Crystal	System	Theory	Remark	Ionisation energy minus that of the adsorbate-free film (taken from the bulk valence band edge, mean of both sides) [eV]
a free-standing (111) film of 5 cation layers cut from polar orthorhombic (Pca21) ZrO2	polar axis c, with 3 NH3 taken up on each face per 46 Å² cell	one-shot HSE06 on r2SCAN+rVV10 orbitals and geometries	not checked against measurements; sensitive to the arrangement of H	-2.82